Calculated properties

HSE06 ΔSCF on r2SCAN+rVV10 geometries run on α-cristobalite SiO2(101) surface with 4.9 single silanol groups per nm², O atom (bonded to Mo) of intact adsorbed MoOCl4, surface concentration Γ = 0.61 nm⁻² (remark: not checked against measurements) finished: core-level O 1s binding-energy shift (relative to O bonded to Mo in gaseous MoOCl4) = -1.09 eV
PBEsol ΔSCF on HSE06 geometries run on SiO2 on the polar faces of 4H-SiC, O atom (bonded to 2 Si at 1.58 to 1.75 Å with an angle of 155°; 2.3 Å from the defect's centre; 1.6 Å into the amorphous SiO2 from the interface at the C face (000-1) of 4H-SiC) at interstitial H (charge -1; 1.7 Å into the amorphous SiO2 from the interface at the C face (000-1) of 4H-SiC) in a stack (remark: atoms' shifts narrowly missed their lab check; one small model of the interface; atoms move off their sites) finished: core-level O 1s binding-energy shift (relative to the mean line inside the amorphous SiO2 without the defect) = -2.06 eV, initial-state part of the O 1s shift (relative to the mean line inside the amorphous SiO2 without the defect) = -1.30 eV, final-state (screening) part of the O 1s shift (relative to the mean line inside the amorphous SiO2 without the defect) = -0.76 eV
r2SCAN ΔSCF on HSE06 geometries run on SiO2 on strained Si0.75Ge0.25(001) lattice-matched in plane to Si, O atom (bonded to 2 Si at 1.63 to 1.64 Å with an angle of 134°; 4.0 Å from the defect's centre; 2.5 Å into the amorphous SiO2 from the interface) at an O vacancy (charge 0; 5.6 Å into the amorphous SiO2 from the interface) in a stack (remark: atoms' shifts narrowly missed their lab check; one small model of the interface; the alloy is an ordered stand-in) finished: core-level O 1s binding-energy shift (relative to the mean line inside the amorphous SiO2 without the defect) = -0.06 eV
r2SCAN ΔSCF run on low-density amorphous InGaZnO4 (4.75 g/cm³), O atom (neighbours Ga at 1.96 Å (which has 4 O), Ga at 1.97 Å (4 O), Zn at 2.07 Å (3 O), Zn at 2.07 Å (4 O); 1.94 Å from the defect) at an O vacancy holding one H (charge +1; as H on metal; the missing O was bonded to 1 In, 1 Ga and 1 Zn; nearest metals Zn at 1.8 Å, Ga at 2.2 Å, In at 2.2 Å, Ga at 3.2 Å and Zn at 3.7 Å) (remark: not checked against measurements; a learned potential made the glass; without the cell's charged background, about 0.2 eV higher per unit of positive charge) finished: core-level O 1s binding-energy shift (relative to its element's mean in the defect-free film) = 0.83 eV
r2SCAN ΔSCF on r2SCAN+rVV10 geometries run on hydroxylated monoclinic HfO2 (-111) facet with 2.3 terminal OH and 2.3 μ-OH groups per nm², O atom (bonded to S, and to Hf of the surface; one of 2 alike) of intact adsorbed MeSO3H, surface concentration Γ = 0.76 nm⁻² (remark: not checked against measurements; at best metastable, as a reacted form is lower) finished: core-level O 1s binding-energy shift (relative to O bonded to S in gaseous MeSO3H) = 0.05 eV, initial-state part of the O 1s shift (relative to O bonded to S in gaseous MeSO3H) = 1.61 eV, final-state (screening) part of the O 1s shift (relative to O bonded to S in gaseous MeSO3H) = -1.56 eV
PBEsol ΔSCF on r2SCAN geometries run on wurtzite ZnO (space group P63mc), Te on O's site, charge 0, atom: O with 5 Zn at 2.00 to 2.59 Å, 5.1 Å from the defect (remark: such values missed their lab check) finished: core-level O 1s binding-energy shift (relative to the perfect crystal) = 0.04 eV
r2SCAN ΔSCF run on β-silicon nitride, O_i–O_i, charge -2, on the N site with 3 Si at 1.73 to 1.74 Å, atom: O with 2 Si at 1.61 to 1.76 Å, part of the defect (remark: such values missed their lab check) finished: core-level O 1s binding-energy shift (relative to O on N's site at charge +1) = -4.34 eV, initial-state part of the O 1s shift (relative to O on N's site at charge +1) = -4.46 eV, final-state (screening) part of the O 1s shift (relative to O on N's site at charge +1) = 0.12 eV
HSE06 ΔSCF on r2SCAN geometries run on amorphous Ga-Zn oxide (Ga:Zn = 5:1), O atom (of a hydroxyl; neighbours Ga at 1.95 Å (which has 4 O), Ga at 1.99 Å (5 O); H at 0.977 Å; 0.98 Å from the defect) at interstitial H (charge +1; as a hydroxyl; nearest metals Ga at 2.5 Å, Ga at 2.5 Å, Zn at 2.6 Å, Zn at 2.9 Å and Ga at 3.1 Å) (remark: a learned potential made the glass; without the cell's charged background, about 0.2 eV higher per unit of positive charge) finished: core-level O 1s binding-energy shift (relative to its element's mean in the defect-free film) = 1.76 eV